Calculated properties

amorphous Ga-Zn mixed oxide with a molar Ga-to-Zn ratio of 1:5, Zn atom (bonded to 4 O; 3.93 Å from the defect) (the higher in coupling of 2 such) at an O vacancy holding one H (charge +1; as H on metal; the missing O was bonded to 1 Ga and 3 Zn; nearest metals Zn at 1.7 Å, Zn at 2.1 Å, Zn at 2.2 Å, Ga at 3.0 Å and Zn at 3.4 Å) by HSE06 on r2SCAN geometries (remark: such values missed their lab check; a learned potential made the glass) => quadrupole coupling C_Q of ⁶⁷Zn 18.9 MHz
amorphous In-Zn oxide (In:Zn = 1:5), Zn atom (bonded to 4 O; 2.23 Å from the defect) at interstitial H (charge +1; as a hydroxyl; nearest metals Zn at 2.2 Å, Zn at 2.3 Å, Zn at 2.5 Å, Zn at 2.8 Å and Zn at 2.9 Å) by HSE06 on r2SCAN geometries (remark: such values missed their lab check; a learned potential made the glass; the sign means little, as η is near 1) => quadrupole coupling C_Q of ⁶⁷Zn -21.1 MHz
a-InGaZnO<sub>4</sub> (cooling rate 270 K/ps), Zn atom (bonded to 4 O; 3.75 Å from the defect) at interstitial H (charge -1; as a hydroxyl; nearest metals Zn at 2.3 Å, Zn at 2.4 Å, In at 3.0 Å, Ga at 3.0 Å and In at 3.0 Å) by LAK on r2SCAN geometries (remark: such values missed their lab check; a learned potential made the glass; metals trap two of the electrons, and in HSE06 such forms are almost never as stable as charge +1) => quadrupole coupling C_Q of ⁶⁷Zn -34.1 MHz
non-crystalline In–Ga–Zn oxide with [In]:[Ga]:[Zn] = 2:1:3, Zn atom (bonded to 4 O; 3.28 Å from the defect) at an O vacancy holding one H (charge +1; as H on metal; the missing O was bonded to 3 In and 1 Zn; nearest metals In at 2.0 Å, Zn at 2.3 Å, In at 2.4 Å, In at 2.5 Å and Zn at 2.8 Å) by DFT (r2SCAN) (remark: such values missed their lab check; a learned potential made the glass; the sign means little, as η is near 1) => quadrupole coupling C_Q of ⁶⁷Zn 24.0 MHz, field-gradient asymmetry η 0.96
amorphous Ga-Zn mixed oxide with a molar Ga-to-Zn ratio of 1:2, Zn atom (bonded to 4 O; 2.72 Å from the defect) at interstitial H (charge -1; as a hydroxyl; nearest metals Zn at 2.4 Å, Zn at 2.5 Å, Ga at 2.6 Å, Zn at 2.7 Å and Ga at 3.2 Å) by HSE06 on r2SCAN geometries (remark: such values missed their lab check; a learned potential made the glass; the structure isn't a minimum in HSE06; metals trap two of the electrons, and in HSE06 such forms are almost never as stable as charge +1; includes a lasting rearrangement of the glass) => quadrupole coupling C_Q of ⁶⁷Zn 24.8 MHz
amorphous In-Zn mixed oxide with a molar In-to-Zn ratio of 1:1, Zn atom (bonded to 4 O; 3.69 Å from the defect) at interstitial H (charge -1; as H on metal; nearest metals Zn at 1.7 Å, Zn at 1.8 Å, Zn at 2.8 Å, Zn at 3.1 Å and In at 3.5 Å) by DFT (r2SCAN) (remark: such values missed their lab check; a learned potential made the glass; usually not the lowest form at this charge) => quadrupole coupling C_Q of ⁶⁷Zn 21.5 MHz, field-gradient asymmetry η 0.87
non-crystalline In–Ga–Zn oxide with [In]:[Ga]:[Zn] = 1:1:4, Zn atom (bonded to 4 O; 3.78 Å from the defect) at an O vacancy holding two H (charge 0; as two H on metals; the missing O was bonded to 1 In, 1 Ga and 2 Zn; nearest metals Ga at 1.8 Å, Zn at 2.1 Å, In at 2.4 Å, Zn at 2.6 Å and Ga at 3.3 Å) by DFT (r2SCAN) (remark: such values missed their lab check; a learned potential made the glass) => quadrupole coupling C_Q of ⁶⁷Zn 15.6 MHz, field-gradient asymmetry η 0.74
non-crystalline In–Ga–Zn oxide with [In]:[Ga]:[Zn] = 3:2:1, Zn atom (bonded to 5 O; 3.69 Å from the defect) at interstitial H (charge -1; as a hydroxyl; nearest metals In at 2.4 Å, Zn at 2.4 Å, In at 2.5 Å, Ga at 2.6 Å and In at 3.1 Å) by LAK on r2SCAN geometries (remark: such values missed their lab check; a learned potential made the glass; metals trap two of the electrons, and in HSE06 such forms are almost never as stable as charge +1) => quadrupole coupling C_Q of ⁶⁷Zn 24.4 MHz
amorphous In-Zn mixed oxide with a molar In-to-Zn ratio of 1:2, Zn atom (bonded to 4 O; 3.73 Å from the defect) at an O vacancy (charge +2; the missing O was bonded to 2 In and 2 Zn; nearest metals Zn at 2.2 Å, In at 2.5 Å, Zn at 2.6 Å, In at 2.6 Å and Zn at 3.3 Å) by HSE06 on r2SCAN geometries (remark: such values missed their lab check; a learned potential made the glass) => quadrupole coupling C_Q of ⁶⁷Zn 12.4 MHz
amorphous In-Ga-Zn oxide (In:Ga:Zn = 2:3:1), Zn atom (bonded to 4 O; to 5 O without the defect; 2.67 Å from the defect) at an O vacancy (charge +2; the missing O was bonded to 2 In, 1 Ga and 1 Zn; nearest metals In at 2.3 Å, In at 2.6 Å, Zn at 2.7 Å, Ga at 2.7 Å and In at 3.4 Å) by LAK on r2SCAN geometries (remark: such values missed their lab check; a learned potential made the glass) => quadrupole coupling C_Q of ⁶⁷Zn -26.5 MHz
non-crystalline In–Ga–Zn oxide with [In]:[Ga]:[Zn] = 1:3:6, Zn atom (with a share of the trapped electrons; neighbours O at 1.91, 1.96 and 2.48 Å; nearest metal Ga at 2.51 Å; 1.54 Å from the defect) at an O vacancy holding one H (charge -1; as H on metal; the missing O was bonded to 1 In, 1 Ga and 2 Zn; nearest metals Zn at 1.5 Å, Ga at 1.7 Å, Zn at 2.0 Å, In at 2.6 Å and Ga at 3.5 Å) by LAK on r2SCAN geometries (remark: such values missed their lab check; a learned potential made the glass; metals trap two of the electrons, and in HSE06 such forms are almost never as stable as charge +1) => quadrupole coupling C_Q of ⁶⁷Zn 39.4 MHz, field-gradient asymmetry η 0.44
amorphous Ga-Zn mixed oxide with a molar Ga-to-Zn ratio of 2:1, Zn atom (bonded to 4 O; 3.46 Å from the defect) at interstitial H (charge -1; as a hydroxyl; nearest metals Zn at 2.3 Å, Ga at 2.5 Å, Ga at 3.1 Å, Zn at 3.4 Å and Ga at 3.4 Å) by LAK on r2SCAN geometries (remark: such values missed their lab check; a learned potential made the glass; metals trap two of the electrons) => quadrupole coupling C_Q of ⁶⁷Zn 12.4 MHz
non-crystalline In–Ga–Zn oxide with [In]:[Ga]:[Zn] = 1:3:2, Zn atom (bonded to 4 O; 3.26 Å from the defect) at an O vacancy holding one H (charge -1; as H on metal; the missing O was bonded to 2 Ga and 2 Zn; nearest metals Ga at 1.8 Å, Zn at 2.2 Å, Ga at 2.4 Å, Zn at 3.3 Å and Ga at 3.6 Å) by DFT (r2SCAN) (remark: such values missed their lab check; a learned potential made the glass; metals trap two of the electrons, and in HSE06 such forms are almost never as stable as charge +1) => quadrupole coupling C_Q of ⁶⁷Zn 11.6 MHz, field-gradient asymmetry η 0.56
amorphous Ga-Zn mixed oxide with a molar Ga-to-Zn ratio of 1:1, Zn atom (bonded to 5 O; 3.90 Å from the defect) at interstitial H (charge -1; as H on metal; nearest metals Zn at 1.7 Å, Zn at 1.8 Å, Ga at 3.0 Å, Ga at 3.1 Å and Ga at 3.1 Å) by LAK on r2SCAN geometries (remark: such values missed their lab check; a learned potential made the glass; usually not the lowest form at this charge; the sign means little, as η is near 1) => quadrupole coupling C_Q of ⁶⁷Zn 19.9 MHz
amorphous In-Ga-Zn oxide (In:Ga:Zn = 5:1:3), Zn atom (bonded to 4 O; to 5 O without the defect; 2.36 Å from the defect) at an O vacancy holding one H (charge +1; as H on metal; the missing O was bonded to 2 In and 2 Zn; nearest metals In at 1.9 Å, Zn at 2.0 Å, Zn at 2.4 Å, In at 2.6 Å and Ga at 3.5 Å) by LAK on r2SCAN geometries (remark: such values missed their lab check; a learned potential made the glass) => quadrupole coupling C_Q of ⁶⁷Zn -19.1 MHz
non-crystalline In–Ga–Zn oxide with [In]:[Ga]:[Zn] = 3:1:2, Zn atom (bonded to 4 O; 2.73 Å from the defect) at an O vacancy with one H 2.8 Å away (charge -1; as H on metal; the missing O was bonded to 1 In, 1 Ga and 2 Zn; the metals nearest to the vacant site are Ga at 1.5 Å, In at 1.8 Å, Zn at 2.7 Å, Zn at 2.9 Å and Zn at 3.0 Å) by DFT (r2SCAN) (remark: such values missed their lab check; a learned potential made the glass; it may ionize in a larger cell; metals trap two of the electrons, and in HSE06 such forms are almost never as stable as charge +1) => quadrupole coupling C_Q of ⁶⁷Zn 45.9 MHz, field-gradient asymmetry η 0.14
non-crystalline In–Ga–Zn oxide with [In]:[Ga]:[Zn] = 1:1:2, Zn atom (bonded to 3 O and 1 H; to 4 O without the defect; 1.81 Å from the defect) at an O vacancy holding one H (charge +1; as H on metal; the missing O was bonded to 1 In and 2 Zn; nearest metals Zn at 1.9 Å, Zn at 1.9 Å, In at 2.8 Å, Ga at 3.2 Å and Ga at 3.4 Å) by HSE06 on r2SCAN geometries (remark: such values missed their lab check; a learned potential made the glass) => quadrupole coupling C_Q of ⁶⁷Zn 22.3 MHz
amorphous In-Zn oxide (In:Zn = 5:1), Zn atom (bonded to 4 O; 2.34 Å from the defect) at two interstitial H from a split H2 (charge 0; as one H on metal and a hydroxyl; the metals nearest to either H are In at 1.8 Å, Zn at 2.3 Å, In at 2.6 Å, In at 2.8 Å and In at 3.2 Å) by LAK on r2SCAN geometries (remark: such values missed their lab check; a learned potential made the glass) => quadrupole coupling C_Q of ⁶⁷Zn 19.7 MHz
non-crystalline In–Ga–Zn oxide with [In]:[Ga]:[Zn] = 4:1:1, Zn atom (bonded to 4 O; 2.51 Å from the defect) at interstitial H (charge +1; as a hydroxyl; nearest metals Zn at 2.4 Å, Zn at 2.5 Å, In at 2.6 Å, Ga at 2.6 Å and Ga at 2.8 Å) by LAK on r2SCAN geometries (remark: such values missed their lab check; a learned potential made the glass) => quadrupole coupling C_Q of ⁶⁷Zn 10.9 MHz
amorphous Ga-Zn mixed oxide with a molar Ga-to-Zn ratio of 5:1, Zn atom (bonded to 4 O; 3.81 Å from the defect) at an O vacancy (charge +2; the missing O was bonded to 3 Ga and 1 Zn; nearest metals Ga at 1.9 Å, Ga at 2.3 Å, Zn at 2.5 Å, Ga at 2.8 Å and Ga at 3.0 Å) by LAK on r2SCAN geometries (remark: such values missed their lab check; a learned potential made the glass; includes a lasting rearrangement of the glass) => quadrupole coupling C_Q of ⁶⁷Zn -21.0 MHz
amorphous In-Zn mixed oxide with a molar In-to-Zn ratio of 1:3, Zn atom (bonded to 5 O; 3.41 Å from the defect) at an O vacancy holding one H (charge -1; as H on metal; the missing O was bonded to 2 In and 2 Zn; nearest metals Zn at 1.9 Å, In at 1.9 Å, Zn at 2.1 Å, In at 2.4 Å and Zn at 2.7 Å) by HSE06 on r2SCAN geometries (remark: such values missed their lab check; a learned potential made the glass; it may ionize in a larger cell; metals trap two of the electrons, and in HSE06 such forms are almost never as stable as charge +1) => quadrupole coupling C_Q of ⁶⁷Zn 25.7 MHz
non-crystalline In–Ga–Zn oxide with [In]:[Ga]:[Zn] = 5:1:6, Zn atom (bonded to 4 O and 1 H; to 4 O without the defect; 2.16 Å from the defect) at interstitial H (charge -1; as H on metal; nearest metals Zn at 1.6 Å, Zn at 1.9 Å, In at 2.0 Å, Zn at 2.2 Å and In at 3.4 Å) by HSE06 on r2SCAN geometries (remark: such values missed their lab check; a learned potential made the glass; usually not the lowest form at this charge) => quadrupole coupling C_Q of ⁶⁷Zn -9.2 MHz
non-crystalline In–Ga–Zn oxide with [In]:[Ga]:[Zn] = 2:1:2, Zn atom (bonded to 3 O; to 4 O without the defect; 2.34 Å from the defect) at an O vacancy holding two H (charge +2; as one H on metal and a hydroxyl; the missing O was bonded to 2 In and 1 Zn; nearest metals In at 1.8 Å, Zn at 2.5 Å, Zn at 2.7 Å, In at 2.8 Å and Zn at 3.2 Å) by HSE06 on r2SCAN geometries (remark: such values missed their lab check; a learned potential made the glass; the structure isn't a minimum in HSE06; includes a lasting rearrangement of the glass) => quadrupole coupling C_Q of ⁶⁷Zn 51.9 MHz